Simulation summary

Task: estimate the r2SCAN+D3(BJ) result for Ti2ZrS4Se2 in P3m1 (+1% biaxial strain in the (0001) plane).
Answer: volume 21.5 Å³/atom